Calculated properties

crystal, symmetry, experimental value, functional, result
Lu3C4I2, "C2/m, monoclinic", -, r²SCAN+rVV10, calculated density 7.84 g/cm³; signed distance to the hull of all other phases (positive above) 63 meV/atom; crystal binding energy relative to isolated atoms 6.01 eV atom⁻¹; DOS at the Fermi level 0.18 per eV per atom
anti-Ruddlesden–Popper Ca4As2O, I4/mmm, -, r²SCAN+rVV10, calculated density 3.46 g/cm³; crystal binding energy relative to isolated atoms 4.53 eV atom⁻¹
Pr3NbSb5, P63/mcm, -, r²SCAN+rVV10, calculated density 7.67 g/cm³; signed distance to the hull of all other phases (positive above) 91 meV/atom; DOS at the Fermi level 0.51 per eV per atom
SnSbTe, "P3m1, trigonal", -, DFT (r2SCAN), calculated density 6.21 g/cm³; signed distance to the hull of all other phases (positive above) 14 meV/atom; crystal binding energy relative to isolated atoms 2.85 eV atom⁻¹
cubic NiP2, Pa-3, density 4.7 g/cm³ (pyrite), DFT (PBEsol), calculated density 5.10 g/cm³; DOS at the Fermi level 0.11 per eV per atom
NaLiSr2H6, Fm-3m, -, r²SCAN+rVV10, calculated density 2.90 g/cm³; signed distance to the hull of all other phases (positive above) 73 meV/atom; crystal binding energy relative to isolated atoms 2.57 eV atom⁻¹
InTi3N, "Pm-3m, cubic", "density 6.15 g/cm³ (cubic, X-ray density)", DFT (PBEsol), calculated density 6.33 g/cm³; DOS at the Fermi level 0.92 per eV per atom
Rb2HgZnP2, Imm2, -, r²SCAN+rVV10, calculated density 5.03 g/cm³; crystal binding energy relative to isolated atoms 2.31 eV atom⁻¹
Mg2Y3Sr, "P6/mmm, hexagonal", -, DFT (PBEsol), calculated density 3.26 g/cm³; DOS at the Fermi level 1.52 per eV per atom
PbNa5Sb, "P4/mmm, tetragonal", -, DFT (r2SCAN), calculated density 3.54 g/cm³; signed distance to the hull of all other phases (positive above) 140 meV/atom; crystal binding energy relative to isolated atoms 1.83 eV atom⁻¹; DOS at the Fermi level 0.47 per eV per atom
SnCsI2Cl, "Pnma, orthorhombic", -, r²SCAN+rVV10, calculated density 4.65 g/cm³; signed distance to the hull of all other phases (positive above) 22 meV/atom; crystal binding energy relative to isolated atoms 2.96 eV atom⁻¹
SnPb2I2Cl4, "R-3m, rhombohedral", -, r²SCAN+rVV10, calculated density 5.21 g/cm³; signed distance to the hull of all other phases (positive above) 62 meV/atom; crystal binding energy relative to isolated atoms 3.07 eV atom⁻¹
Sc2NH, R-3m, -, DFT (r2SCAN), calculated density 3.73 g/cm³; signed distance to the hull of all other phases (positive above) 117 meV/atom; crystal binding energy relative to isolated atoms 5.06 eV atom⁻¹; DOS at the Fermi level 0.50 per eV per atom
PaDyN2, "R-3m, rhombohedral", -, DFT (r2SCAN), calculated density 11.81 g/cm³; signed distance to the hull of all other phases (positive above) 26 meV/atom; DOS at the Fermi level 0.40 per eV per atom
hexagonal SnFe, -, -, DFT (r2SCAN), calculated density 7.89 g/cm³; signed distance to the hull of all other phases (positive above) 69 meV/atom; crystal binding energy relative to isolated atoms 3.89 eV atom⁻¹; DOS at the Fermi level 0.45 per eV per atom
RuSiP, "P21/c, monoclinic", -, DFT (r2SCAN), calculated density 5.96 g/cm³; signed distance to the hull of all other phases (positive above) 270 meV/atom; crystal binding energy relative to isolated atoms 5.14 eV atom⁻¹; DOS at the Fermi level 0.46 per eV per atom